Calculated properties

In2Ga2AlSb5 in Cm, Hg substituting for In (site 2 of 2), 1 in 6; r²SCAN+D3(BJ); calculated gap between filled and empty levels 0.000 eV
GeSi4 in Cm, neutral Si vacancy (site 7 of 8), 30-atom cell; DFT-PBE (remark: doubtful: the moment doesn't fit the electron count, so bands are partly filled on this k-mesh); calculated gap between filled and empty levels 0.000 eV